First-principles data

Within PBEsol, Ga₂Mn₃Si in Cmmm (on the lattice of Mn3Al2Si) is found to have a density of states within about 0.2 eV of the Fermi level of 0.587 states/eV per atom, a spin polarisation near the Fermi level of -40.48 %, a shear modulus (Hill average) of 65.30 GPa, a Young's modulus (Hill average) of 173.5 GPa, a largest spin moment on one atom of 2.088 μB and a Poisson's ratio (Hill average) of 0.329.
Within PBEsol, PdAu2 in C2/m (-3.6% uniaxial strain along [010]) is found to have a density of states within about 0.2 eV of the Fermi level of 0.372 states/eV per atom and a uniaxial stress, positive in tension of -2.036 GPa.
Pt₂Nb₃Hf₃ in Pmm2 was studied in AM05, where its density of states within about 0.2 eV of the Fermi level equals 0.668 states/eV per atom.
Within PBEsol, Co₂W in C2/m is found to have a density of states within about 0.2 eV of the Fermi level of 1.100 states/eV per atom, a shear modulus (Hill average) of 134.3 GPa, a Young's modulus (Hill average) of 351.4 GPa, a Poisson's ratio (Hill average) of 0.308, a longitudinal speed of sound in a polycrystal of 5.843 km/s and a transverse speed of sound in a polycrystal of 3.078 km/s.